a-Si3N4 with F and NH (rearranged structure), one impact of a neutral 50 eV Ar atom, angle of incidence 30° (normal = 0°), 1.59 Å from H 1.0 Å below the top and 1.66 Å from N 1.8 Å below the top, 0 K by r2SCAN molecular dynamics (remark: the slab is thin for this impact; one trajectory, not a mean; a learned potential made the glass) → kinetic energy of the atoms that stay (at the run's end, after 539 fs) 3.15 eV, gain in potential energy (at the run's end, after 539 fs) 15.49 eV, energy carried off by the damping that stands for the surrounding solid (at the run's end, after 539 fs) 31.74 eV